Simulation summary

crystal	space group	theory	remark	static ε$_{r}$	measured
Y$_{3}$InN$_{4}$	Pmmm, #47	GGA-PBEsol	doubtful	59	-
Al$_{4}$AsP$_{3}$	P$\bar{4}$3m, #215	GGA-PBEsol	doubtful	11	-
trisodium oxybromide	Pm$\bar{3}$m, #221	GGA-PBEsol	-	10	-
MgZnSe$_{2}$	P6$_{3}$mc, #186	GGA-PBE	-	9	-
zinc silicon nitride	R3m, #160	GGA-PBEsol	doubtful	11	-
In2Al2P3As	Pmm2	GGA-PBE	doubtful	13	-
cesium chloride	Pm$\bar{3}$m, #221	GGA-PBE	-	10	static permittivity 7.2 (infrared reflectivity oscillator fit)
In$_{2}$GaAl$_{3}$P$_{3}$As$_{3}$	Cm, #8	GGA-PBEsol	doubtful	13	-